First-principles data

MS2 run on PtReSe4 [P3m1], at 1.5 GPa finished: density of states within about 0.2 eV of the Fermi energy = 0.531 states/eV per atom, degree of spin polarisation around EF = 80.07 %, maximum atom-resolved spin moment = 0.809 μ_B
PBEsol run on rhombohedral TaGe2Sb [R3m, rhombohedral], under biaxial strain of +3% in the (0001) plane, other dimensions fixed finished: density of states within about 0.2 eV of the Fermi energy = 0.582 states/eV per atom, average vF = 3.489 10⁵ m/s, strain-induced change in total energy = 17.82 meV per atom, ⟨σ∥⟩ (tension positive) = 4.468 GPa
r²SCAN+rVV10 run on cubic Cs [Im-3m, cubic], uniaxially strained by -2.4% along [001] finished: density of states within about 0.2 eV of the Fermi energy = 1.176 states/eV per atom, average vF = 6.172 10⁵ m/s
PBE run on orthorhombic WRu4Ir intermetallic [Amm2, orthorhombic] finished: density of states within about 0.2 eV of the Fermi energy = 0.826 states/eV per atom
PBE run on orthorhombic SrZrAu2Ga2 intermetallic [Imm2, orthorhombic], P = 0.5 GPa finished: density of states within about 0.2 eV of the Fermi energy = 0.605 states/eV per atom
r2SCAN run on orthorhombic Nb4CN3 [Cmmm, orthorhombic] finished: density of states within about 0.2 eV of the Fermi energy = 0.371 states/eV per atom
revPBE run on cubic Li3In intermetallic [Fm-3m, cubic], in the Li3Hg lattice finished: density of states within about 0.2 eV of the Fermi energy = 0.377 states/eV per atom, average vF = 8.814 10⁵ m/s, modulus of rigidity (Hill average) = 20.45 GPa, Hill Young's modulus EH = 52.17 GPa, C11 = 51.27 GPa, C12 = 32.57 GPa
PBEsol run on fcc Ta finished: density of states within about 0.2 eV of the Fermi energy = 1.238 states/eV per atom, average vF = 5.530 10⁵ m/s
r2SCAN run on TaSi2C3 [P3m1], -1% biaxial strain in the (0001) plane finished: density of states within about 0.2 eV of the Fermi energy = 0.360 states/eV per atom
PW91 run on iridium ruthenium chloride (IrRuCl6), 2D form, uniaxially strained by -1% along a shortest lattice vector finished: density of states within about 0.2 eV of the Fermi energy = 0.851 states/eV per atom, degree of spin polarisation around EF = -92.98 %, maximum atom-resolved spin moment = 0.682 μ_B
r2SCAN run on orthorhombic HfZr2CN2 [Immm, orthorhombic] finished: density of states within about 0.2 eV of the Fermi energy = 0.259 states/eV per atom
PBEsol run on orthorhombic platinum cadmium germanide (Pt3Cd3Ge2) [Pmm2, orthorhombic] (remark: doubtful) finished: density of states within about 0.2 eV of the Fermi energy = 0.300 states/eV per atom
r²SCAN+rVV10 run on orthorhombic hafnium zirconium nitride (Hf4ZrN5) [Immm, orthorhombic] finished: density of states within about 0.2 eV of the Fermi energy = 0.289 states/eV per atom
r2SCAN run on tetragonal AgCoAl intermetallic [I4mm, tetragonal] finished: density of states within about 0.2 eV of the Fermi energy = 0.435 states/eV per atom
r2SCAN run on cubic copper gallium nitride (Cu3GaN) [Pm-3m, cubic], P = 10 GPa finished: density of states within about 0.2 eV of the Fermi energy = 0.349 states/eV per atom
PBE run on hexagonal LiErTa intermetallic [P63/mmc, hexagonal] finished: density of states within about 0.2 eV of the Fermi energy = 2.406 states/eV per atom, degree of spin polarisation around EF = -55.29 %, maximum atom-resolved spin moment = 2.563 μ_B
RPBE run on hexagonal tin germanide (SnGe) [P63mc, hexagonal] (remark: doubtful) finished: density of states within about 0.2 eV of the Fermi energy = 0.034 states/eV per atom
PBE+SOC run on cubic LiRuGa2 intermetallic [Fm-3m, cubic] finished: density of states within about 0.2 eV of the Fermi energy = 0.411 states/eV per atom, average vF = 7.060 10⁵ m/s
r2SCAN run on Li2NF [P-6m2], at 5 GPa finished: density of states within about 0.2 eV of the Fermi energy = 0.099 states/eV per atom
PBEsol run on fluorite-type CoSi2 [Fm-3m, cubic], P = 3 GPa finished: density of states within about 0.2 eV of the Fermi energy = 0.333 states/eV per atom, average vF = 7.636 10⁵ m/s
r2SCAN run on rhombohedral AuGaOTe [R3m, rhombohedral], P = 2 GPa finished: density of states within about 0.2 eV of the Fermi energy = 0.233 states/eV per atom
PBE run on orthorhombic niobium titanium carbide (NbTi3C4) [Pmmm, orthorhombic] (remark: doubtful: the k-mesh, or the interpolation on it, may be too coarse) finished: density of states within about 0.2 eV of the Fermi energy = 0.242 states/eV per atom
LDA run on tetragonal lead titanium niobium oxide (Pb2TiNbO6) [P4/mmm, tetragonal] finished: density of states within about 0.2 eV of the Fermi energy = 0.239 states/eV per atom
RPBE run on rhombohedral SrZrPt2Bi2 intermetallic [R3m, rhombohedral], under biaxial strain of +2.25% in the (0001) plane, other dimensions fixed finished: density of states within about 0.2 eV of the Fermi energy = 0.119 states/eV per atom